DFT results

| Crystal | Case | Method | Remark | Emission width at 0 K (electron capture at charge -1) [eV] | Emission width at 0 K (hole capture at charge -2) [eV] |
|---|---|---|---|---|---|
| w-AlN | aluminum-site platinum (Pt_Al), net spin 2 μB at charge -1 and 1 μB at charge -2 | HISS | such values missed their lab check | 0.38 | 0.42 |